DFT results

Task: estimate the DFT (PBE) result for Ru2GeSi in P21 (on the lattice of Ni2GeSi).
Answer: average nearest-neighbour interatomic distance 2.361 Å and mean radius of the first coordination shell around the ruthenium site 2.642 Å

Q: What does DFT (r2SCAN) give for a sheet of TiSnTaSe6 (on the lattice of TiSnTaS6)?
A: The average nearest-neighbour interatomic distance is 2.564 Å, the thickness t measured between outermost atomic centres is 3.160 Å and the average of the 3 shortest interatomic distances from the Se site is 2.609 Å.